Calculated properties

Crystal	Symmetry	Theory	ΔEf [eV per atom]
MgPt5Sn	P4/mmm	LAK	-0.5